Calculated properties

Calculations on the v_Se^{×} defect (next to 3 Sb) in BiSbSe3 [R3m] (35-atom host supercell) with PBE+D3(BJ) yield a mean outward displacement of first-shell atoms from the defect site of -0.111 Å and a maximum host-atom displacement Δr_max of 0.122 Å.